Calculated properties

Calculations on spinel CdAl2S4 (Fd-3m) with LDA yield a formation energy of -1.1 eV/atom. With PET-OMat-S (machine-learned potential), we obtain for LiSi2N3 (Cmc21) a formation energy of -1.2 eV/atom. Calculations on rhombohedral Zn₅S₃Se₂ (R3m) with SevenNet-0 (machine-learned potential) yield a formation energy of -0.8 eV/atom. With SevenNet-l3i5 (machine-learned potential), we obtain for rhombohedral AlGa₂InO₆ (R3) a formation energy of -2.0 eV/atom. Calculations on rhombohedral TaCu₃Se₃S (R3m) with PBEsol yield a formation energy of -0.5 eV/atom. With r2SCAN+D3(BJ)-ATM, we obtain for monoclinic Bi₂Cd₂O₄BrCl (Pm) a formation energy of -1.4 eV/atom. With PET-OMAD-S+D3(BJ) (machine-learned potential), we obtain for Al3InAs2Sb2 (Fmm2) a formation energy of -0.1 eV/atom. Calculations on jadeite (AlNaSi₂O₆) with PBEsol+D3(BJ) (remark: doubtful: it includes the strain energy of another functional's geometry) yield a formation energy of -2.8 eV/atom. Experiment gives it a formation enthalpy of -3032.8 kJ/mol (jadeite, 298 K). With r2SCAN+D3(BJ)-ATM, we obtain for orthorhombic ZnMgSi₂O₆ (I222) a formation energy of -2.7 eV/atom. With PW91, we obtain for rhombohedral zinc silicon nitride (R3m) (remark: doubtful: it includes the strain energy of another functional's geometry) a formation energy of -0.4 eV/atom. Calculations on In2AlAs2Sb (Imm2) with LDA yield a formation energy of -0.2 eV/atom. Calculations on rhombohedral AgCo (R3̄m) with WC (remark: doubtful: it includes the strain energy of another functional's geometry) yield a formation energy of 0.5 eV/atom. Calculations on Bi2O2S (I4/mmm) with PBE+D3(BJ) (remark: doubtful: it includes the strain energy of another functional's geometry) yield a formation energy of -1.1 eV/atom. With MACE-MPA-0 (machine-learned potential), we obtain for monoclinic GaIn₅As₆ (Cm) a formation energy of -0.3 eV/atom. Calculations on rhombohedral Al₃GaO₆ (R3) with RPBE (remark: doubtful: it includes the strain energy of another functional's geometry) yield a formation energy of -2.4 eV/atom. With PBEsol, we obtain for orthorhombic CdLiNaSiO₄ (Pmm2) a formation energy of -1.8 eV/atom.